{"compound": "amorphous InGaZnO4 of low density (4.75 g/cm³)", "system": "In atom (bonded to 5 O; 3.08 Å from the defect) at an O vacancy holding one H (charge -1; as H on metal; the missing O was bonded to 1 Ga and 2 Zn; nearest metals Ga at 1.8 Å, Zn at 2.3 Å, Zn at 2.7 Å, In at 3.1 Å and Ga at 3.8 Å)", "method": "LAK on r²SCAN geometries", "remark": "such values missed their lab check, which had only other elements; a learned potential made the glass; metals trap two of the electrons, and in HSE06 such forms are almost never as stable as charge +1", "indium-115 quadrupolar coupling C_Q [MHz]": -112}
{"compound": "amorphous InGaZnO_x (In/Ga/Zn molar ratio 2/2/1)", "system": "In atom (bonded to 6 O at 2.08 to 2.36 Å), defect-free, quenched sample 3", "method": "HSE06 on r²SCAN geometries", "remark": "such values missed their lab check, which had only other elements; a learned potential made the glass", "indium-115 quadrupolar coupling C_Q [MHz]": 171}
{"compound": "(001)-(2×1) surface of Si, clean away from the reaction site", "system": "reaction AsH2* → AsH* + H* (decomposition of an adsorbed fragment; the group's H moves to a surface Si atom that is bonded to its site, and its As atom bonds to a surface Si atom that is bonded to its site) at neighbouring atoms of two dimers in one row (Si-AsH2 and Si-H), 2.36 nm² cell", "method": "RPBE//r²SCAN+rVV10", "remark": "not checked against measurements; a state with two lone dangling bonds may have a lower, spin-polarized form; the reference surface isn't in its lowest form", "energy of reaction [eV]": -0.21}
{"compound": "SiCl4 on amorphous Si2N2O with NH2, OH and NH surface densities of 1.7, 3.4 and 3.4 nm⁻²", "system": "coverage 0.85 per nm², intact", "method": "ωB97M-V//r²SCAN+rVV10", "remark": "not checked against measurements; one small patch, and a learned potential made the glass; the surface is metastable, as it has a lower form", "energy of adsorption, negative when adsorption is favorable [eV]": -0.50}
{"compound": "bare Ru(0001)", "system": "reaction [C4H9S]* + Ru(dmpd)2 → dmpd* + [C4H9S]Ru(dmpd) (Ru(dmpd)2 = bis(2,4-dimethylpentadienyl)ruthenium) at a full inhibitor layer of butanethiol (bound by BuSH → C4H9S* + ½ H2; 5.7 per nm²), 1.57 nm² cell, gas at 10 Pa", "method": "transition-state theory on optB88-vdW//r²SCAN+rVV10", "remark": "not checked against measurements; a surface atom is drawn up, over an unknown barrier; an inhibitor lifts off the surface, over an unknown barrier; from a constrained structure, not a true saddle; with estimated vibrations", "log10 of the forward rate constant from the adsorbed state (s⁻¹) at 250 °C": -54.3}
{"compound": "hydroxylated bixbyite In2O3(111), with 3.4 bridging OH per nm², after adsorbing 3.4 HCl per nm²", "system": "1.78 nm² cell", "method": "HSE06//r²SCAN+rVV10", "remark": "a rebuilt layer, which a real surface needn't reach", "E_VBM − E_vac for the upper half of the slab [eV]": -8.04, "conduction band edge of the slab's upper half on the absolute (vacuum) scale [eV]": -5.13}
{"compound": "protolytic cleavage of a ligand from TaF5 by (CH3)2NNH2 yielding Ta(CH3N(CH3)NH)F4 and HF in the gas phase", "method": "PW6B95-D3(BJ)//ωB97X-D3(BJ)", "remark": "the same calculation in ωB97M-V missed its lab check on activation energies; the saddle lies below the separated products", "activation enthalpy at 298 K relative to the separated reactants on the singlet surface [kJ mol⁻¹]": -2.4}
{"compound": "monoclinic ordered Sc0.125Al0.875N", "space_group": "No. 8", "system": "Ta interstitial defect, an ordered alloy", "method": "HSE06 hybrid DFT", "Ta–N nearest-neighbour bond length for charge -2 [Å]": 2.12}
{"compound": "decomposition of surface-bound Al(CH3)3Cl to surface-bound Al(CH3)3 and chlorine adatom on Rh(211)", "method": "rev-vdW-DF2", "remark": "this method puts whole depositions too far uphill; a pose with a barely broken bond is lower", "reaction energy with each species adsorbed separately [eV]": -1.30}
{"compound": "a-SiO2 slab with 4.1 surface OH per nm²", "system": "reaction O-H* + Ru(acac)2(CO)2 → O-Ru(acac)(CO)2* + Hacac (Ru(acac)2(CO)2 = bis(acetylacetonato)dicarbonylruthenium) at a full inhibitor layer of acetic acid (bound by AcOH + OH* → C2H3O2* + H2O; 3.4 per nm²), 1.45 nm² cell", "method": "rev-vdW-DF2//r²SCAN+rVV10", "remark": "not checked against measurements; from a constrained structure, not a true saddle; one patch of a glass that a learned potential made; other bonds change too; the slab has a lower form", "TS energy relative to separated reactants [eV]": 1.38, "change in transition-state energy on inhibition, inhibited minus uninhibited, most favourable site on each surface [eV]": 1.51}
{"compound": "tetragonal P42/nmc phase of HfO2 with Gd (3.12% of cation sites) and Sc (3.12% of cation sites), charge-balanced by vacancies on 1.56% of the O sublattice", "system": "stress-free, one quasi-random Hf30GdScO63 cell", "method": "DFT-LDA", "remark": "the same calculation in r2SCAN+rVV10 missed its lab check; the tetragonal cell is distorted, and is tetragonal only on average", "energy relative to the polar orthorhombic Pca2_1 phase [meV per formula unit]": 28.0}
{"compound": "beta-Si3N4", "space_group": "No. 176", "system": "Sb substituting for Si, net spin 0 μB at charge +1 and 1 μB at charge 0", "method": "r²SCAN + one-dimensional multiphonon theory with HSE06 coupling", "remark": "one charge is never the lowest (negative U); such values missed their lab check badly, and real capture can be far faster", "direct nonradiative multiphonon hole capture cross section at T = 300 K, initial charge state 0 [cm²]": 1.5e-19}
{"compound": "AlCl adsorbed on Cu(111)", "method": "rev-vdW-DF2", "remark": "this method missed its lab check", "Ead (negative = bound) [eV]": -2.14, "ΔEf (vs. Al(s), HCl(g), H2(g)) [eV]": -1.75}
{"compound": "model 2 of the a-SiO2/a-InGaZnO4 interface with a nearby O vacancy and added S", "system": "2.3 Å into the amorphous InGaZnO4 from interface 1", "method": "HISS", "remark": "one site in one model; the defect moves or rebonds away from this site; an unsure charge correction; a lower structure may be missing; includes a wider rearrangement of the stack; not checked against measurements", "binding energy of S relative to a free S atom (positive if bound), charge state +2 before and after binding [eV]": 0.65, "detachment energy of sulfur as a free atom when the Fermi level lies at the valence band edge of amorphous InGaZnO4 [eV]": 0.65, "energy required to remove the S atom to a free atom, with the Fermi level at midgap of amorphous InGaZnO4 [eV]": 0.65}
{"compound": "gas-phase reaction cyclo[CH(CH2CH3)CH2CH2CH2CH2] → cyclo[C(CH2CH3)CH2CH2CH2CH] + H2", "method": "ωB97M(2)//PBE0-D3(BJ)", "remark": "not checked against measurements", "ΔHr(T = 298 K) [kJ mol⁻¹]": 108.5}
{"compound": "bare Mo(110)", "system": "reaction GaMe3 → C3H8Ga* + H* (by C-H scission; GaMe3 = trimethylgallium) at a full inhibitor layer of (dimethylamino)trimethylsilane (bound by SiMe3(NMe2) → SiC5H14N* + ½ H2; 2.0 per nm²), 1.54 nm² cell", "method": "rev-vdW-DF2//r²SCAN+rVV10", "remark": "not checked against measurements; other bonds change too; the inhibitors move aside, over an unknown barrier; the top may be a constrained point on the way into the layer", "TS energy relative to separated reactants [eV]": 0.38, "change in transition-state energy on inhibition, inhibited minus uninhibited, most favourable site on each surface [eV]": 1.58}
{"compound": "Al2O3 on (0001)-oriented Al0.25Ga0.75N", "system": "O atom (bonded to 3 Al at 1.70 to 2.01 Å; 2.6 Å from the defect's centre; 2.9 Å into the amorphous Al2O3 from the interface at the N face (000-1) of Al0.25Ga0.75N) at an O vacancy (charge 0; 1.1 Å into the amorphous Al2O3 from the interface at the N face (000-1) of Al0.25Ga0.75N) in a stack", "method": "HSE06 ΔSCF", "remark": "atoms' shifts narrowly missed their lab check; one small model of the interface; the glass has partly ordered; atoms move off their sites", "O 1s chemical shift relative to the same atom in the absence of the defect [eV]": -0.35}
{"compound": "bare AlN(10-10) surface", "system": "surface Al atom (bonded to 3 N, and to O of the adsorbate; 0.1 Å above the adsorbate-free surface's top heavy atom) beside reacted MeOH (split into CH3O (on Al) and H (on N)), coverage 1.08 per nm²", "method": "r²SCAN on r²SCAN+rVV10 geometries", "remark": "other products may be lower", "Al Bader charge (ground state) [e]": 2.43, "q_Bader(Al) with the core hole (hole charge included) [e]": 2.78}
{"compound": "Ti(CH3)Cl3(a) → TiCl3(a) + CH3(a) on the Si-terminated (111) surface of TiSi2 with the C54 structure", "method": "rev-vdW-DF2", "remark": "this method missed its lab check; the surface itself rearranges", "activation energy (Ea) relative to the adsorbed reactant state [eV]": 0.16, "TS energy vs. gas-phase reactant [eV]": -0.95}
{"compound": "dissociation of adsorbed SiH3Cl into adsorbed SiH3 and Cl on Mo/Si-terminated tetragonal MoSi2(110)", "method": "harmonic transition-state theory on optB88-vdW//rev-vdW-DF2", "remark": "the same calculation in rev-vdW-DF2 missed its lab check on barriers; it probably has a faster way to split", "decadic logarithm of the forward rate coefficient in s⁻¹ at 200 °C": 11.6, "decadic logarithm of the forward rate coefficient in s⁻¹ at 300 °C": 11.8, "decadic logarithm of the forward rate coefficient in s⁻¹ at 400 °C": 11.9, "log₁₀(k_−1/s⁻¹), reverse step, per site with θ = 1 for each reacting adsorbate, T = 300 °C": 10.2, "log10 of the probability of reaction per surface impingement from the gas at 300 °C": 0.0}
{"compound": "isolated W⁰–Ir⁰ atom pair", "system": "lowest electronic state found, relative to the separate atoms", "method": "scalar-relativistic Hartree-Fock", "remark": "not checked against measurements", "interaction energy ΔE_int at 1 Å [eV]": 289.2}
{"compound": "gaseous sulfuryl chloride (SO2Cl2)", "system": "O atom (bonded to S; one of 2 alike), isolated molecule", "method": "RPBE ΔSCF on r²SCAN+rVV10 geometries", "O 1s XPS binding energy on the vacuum scale with single-line experimental calibration [eV]": 539.35, "O 1s CLS relative to O coordinated to 2 H in an isolated H2O molecule [eV]": -0.55}
{"compound": "a-Al2O3 slab with 7.2 surface OH per nm²", "system": "reaction C3H7O* + H2 → iPrOH + H* at a full inhibitor layer of isopropanol (bound by iPrOH + OH* → C3H7O* + H2O; 3.6 per nm²), 1.11 nm² cell", "method": "r²SCAN+rVV10", "remark": "this method missed its lab check on layers' densities and losses; one patch of a glass that a learned potential made; the slab has a lower form", "energy barrier with respect to the adsorbed state [eV]": 1.63, "TS energy relative to separated reactants [eV]": 1.51, "ΔEr for forming the adsorbed products from the non-interacting reactants [eV]": 1.44, "reaction energy to the fully separated products, referenced to the separated reactants [eV]": 2.40, "energy of desorption of the volatile product [eV]": 0.96}
{"compound": "B2H6 adsorbed on Si0.5Ge0.5(100)-(2×1), with one H on each dimer atom", "system": "coverage 0.82 per nm², intact", "method": "RPBE-D3//r²SCAN+rVV10", "remark": "not checked against measurements; one random arrangement of the alloy", "energy of adsorption, negative when adsorption is favorable [eV]": -0.20}
{"compound": "transition state of the gas-phase ligand exchange Ir(acac)(CO)2 + Si2H6 → IrH(CO)2 + CH3C(O)CHC(CH3)OSiH2SiH3", "system": "singlet path, step 2 of 2; acac: acetylacetonate", "method": "ωB97X-D3(BJ)", "d(Si–O) for the bond formed by the reaction [Å]": 1.89, "silicon-oxygen bond order from Mayer analysis for the bond that the reaction forms": 0.59}
{"compound": "hexagonal LaZn5", "space_group": "No. 191", "system": "r2SCAN structure", "method": "r2SCAN meta-GGA", "G/A (ballistic) across (0001) [×10¹⁵ S/m²]": 0.479, "G/A (ballistic) across (10-10) [×10¹⁵ S/m²]": 0.381, "G/A (ballistic) across (11-20) [×10¹⁵ S/m²]": 0.390, "G/A (ballistic) across (10-11) [×10¹⁵ S/m²]": 0.474}
{"compound": "isolated Pd⁰–Au⁰ atom pair", "system": "lowest electronic state found, classical scattering by the repulsive part of the potential, Pd striking Au at rest, by laboratory energy", "method": "scalar-relativistic r²SCAN", "remark": "not checked against measurements", "nuclear stopping cross section per target atom at a projectile energy of 154 eV [eV Å²]": 381, "nuclear stopping cross section per target atom at a projectile energy of 462 eV [eV Å²]": 750, "nuclear stopping cross section per target atom at a projectile energy of 1540 eV [eV Å²]": 1460, "nuclear stopping cross section per target atom at a projectile energy of 4621 eV [eV Å²]": 2480}
{"compound": "gas-phase reaction SnCpCl3 → SnCpCl2 + Cl", "method": "PBE0-D3(BJ)", "reaction enthalpy for bond cleavage at 298 K [kJ mol⁻¹]": 344.1, "molar reaction entropy Δ_rS_m at 298 K and 1 bar [J/(mol K)]": 150}
{"compound": "polar Pca2₁ ZrO2 containing Lu on 6.25% of cation sites together with compensating O-site vacancies on 1.56% of O sites", "system": "(111) film at 0% biaxial strain, one quasi-random Zr30Lu2O63 cell, single domain, axis 1 the long one and 3 along the polarization as counted from fluorite", "method": "r2SCAN meta-GGA", "remark": "not checked against measurements", "elastic constant C44 [GPa]": 80, "elastic constant C55 [GPa]": 74, "elastic constant C66 [GPa]": 108}
{"compound": "a-HfO2 slab with 6.7 surface OH per nm²", "system": "reaction O-H* + HfCp(NMe2)3 → O-Hf(C5H5)(NMe2)2* + HNMe2 (HfCp(NMe2)3 = (cyclopentadienyl)tris(dimethylamido)hafnium) at a full inhibitor layer of butanethiol (bound by BuSH + OH* → C4H9S* + H2O; 3.3 per nm²), less one molecule per cell,, 1.19 nm² cell, gas at 10 Pa", "method": "transition-state theory on HSE06-D3(BJ)//r²SCAN+rVV10", "remark": "not checked against measurements; an unconfirmed saddle; one patch of a glass that a learned potential made; with estimated vibrations", "Arrhenius activation energy of the surface reaction starting from the adsorbed state at 250 °C [eV]": 0.13, "log10 of the forward rate constant from the adsorbed state (s⁻¹) at 250 °C": 10.3, "base-10 logarithm of the reactive sticking coefficient, 250 °C": -2.1}
{"compound": "gaseous GeH4", "system": "name: germane", "method": "ωB97M-V//ωB97X-D3(BJ)", "remark": "not checked against measurements", "adiabatic ionization energy (AIE) including structural rearrangement of the cation [eV]": 10.20}
{"compound": "amorphous InGaZnO_x (In/Ga/Zn molar ratio 4/1/1)", "system": "O atom (bonded to 3 In and 1 Zn; 3.74 Å from the defect) at interstitial H (charge -1; as a hydroxyl; nearest metals In at 2.4 Å, Zn at 2.6 Å, In at 2.8 Å, In at 2.8 Å and In at 3.1 Å)", "method": "HSE06 on r²SCAN geometries", "remark": "such values missed their lab check; a learned potential made the glass; metals trap two of the electrons, and in HSE06 such forms are almost never as stable as charge +1; includes a lasting rearrangement of the glass", "oxygen-17 quadrupolar coupling C_Q [MHz]": 2.36}